| Compound | Symmetry | Case | Method | Remark | Result |
|---|---|---|---|---|---|
| (2×1) O/W(110) surface (1/2 ML O in 3-fold hollows) with an additional 7.1 adsorbed F per nm² | - | removal of one surface atom as WOF4(g), 1.13 nm² slab cell | r2SCAN+rVV10 | not checked against measurements; a rebuilt layer, which a real surface needn't reach; an upper bound | removal energy at the easiest site found, with any ligands taken from the surface 5.36 eV |
| alpha-gallium nitride | - | F interstitial defect neighboring Ca replacing Ga, charge -2, Cs symmetry, local vibrational mode: the 2nd highest of 8 found about its light atoms, mostly of atoms other than the defect's F | r²SCAN | further local modes may be missing | wave number within the harmonic approximation 796 1/cm |
| ZnO:V (P63mc, [V] = 2.6×10²¹ cm⁻³, 6.25% of Zn sites) | - | periodic dopants in the neutral charge state, lattice vectors of the r2SCAN-relaxed undoped host, spin-orbit effects omitted | TASK on r2SCAN geometries | not checked against measurements; dopant states pin the Fermi level, so the carrier count is an estimate | majority-spin VB edge shift (doped − undoped), lowest split level -0.041 eV; majority-spin spectral weight of the lowest VBM sublevel 74 %; energy of the second-lowest majority-spin VBM-derived level relative to the undoped VBM 3.958 eV; majority-spin spectral weight of the second-lowest level of the split valence band edge 10 % |
| gaseous PH2(NEtMe) | - | name: (ethylmethylamino)phosphine | G0W0@ωB97X-D3(BJ)//ωB97X-D3(BJ) | - | BE of occupied level 1 (levels counted from the highest, degeneracies grouped) 8.8 eV; BE of occupied level 2 (levels counted from the highest, degeneracies grouped) 9.7 eV; BE of occupied level 3 (levels counted from the highest, degeneracies grouped) 12.5 eV; BE of occupied level 4 (levels counted from the highest, degeneracies grouped) 12.8 eV; BE of occupied level 5 (levels counted from the highest, degeneracies grouped) 13.2 eV; BE of occupied level 6 (levels counted from the highest, degeneracies grouped) 13.5 eV |
| an extra Ru atom in amorphous Ge2As3Se5 | - | charge +2, Fermi level at mid-gap, mean over cells' lowest sites | r2SCAN+rVV10 on r2SCAN geometries | not checked against measurements; a learned potential made the glass; the guest binds to a flaw of the glass in some cells; the glass settled further in some cells | solution energy relative to bulk Ru 1.16 eV; dissolution energy with respect to a free Ru atom -5.51 eV |
| monoclinic Ni₃Sn₄ | C2/m, No. 12 | Ni₃Sn₄-type, b < c < a setting, monoclinic angle β = 105°, [100] uniaxial tension under relaxed lateral and shear stresses | r²SCAN | - | minimum phonon frequency over q-points commensurate with a small supercell at a tensile strain of 12.5% (excluding acoustic modes at Γ, imaginary given as negative) 0.55 THz |
| α-Ga₂O₃ (R-3c) doped with H on 1.04% of the O sites (6.5×10²⁰ cm⁻³) | - | periodic dopants in the neutral charge state, lattice vectors of the r2SCAN-relaxed undoped host, spin-orbit effects omitted | r²SCAN | not checked against measurements | impurity scattering potential for electrons (rms matrix element times cell volume) at q = 0.59 Å⁻¹ and 1.04 eV from the conduction band edge 200 eV Å³ |
| a-Ga-Zn-O (cation ratio Ga:Zn = 2:1) | - | Ga atom (neighbours O at 1.86, 1.90, 1.95 and 2.27 Å; H at 1.55 Å; nearest metal Ga at 2.86 Å; 1.55 Å from the defect) at an O vacancy holding one H (charge +1; as H on metal; the missing O was bonded to 2 Ga and 1 Zn; nearest metals Ga at 1.7 Å, Zn at 3.0 Å, Ga at 3.0 Å, Ga at 3.2 Å and Ga at 3.5 Å) | LAK ΔSCF on r2SCAN geometries | not checked against measurements; a learned potential made the glass; includes a lasting rearrangement of the glass; without the cell's charged background, about 0.2 eV higher per unit of positive charge | gallium 2p core-level binding energy minus its mean value in the film without defects -0.19 eV |